[r2SCAN] B1 LiCl (remark: doubtful): lattice parameter a = 5.074 Å, mean nearest-neighbor separation = 2.537 Å, average distance from Li to its 6 nearest neighbors = 2.537 Å [experimental value: a = 5.15 Å (rock salt)]
[PBEsol] ordered Si₀.₅Ge₀.₅ (Imm2), with +1.2% equibiaxial strain applied parallel to (110): lattice parameter a = 3.915 Å, unit-cell parameter b = 3.963 Å, c = 5.604 Å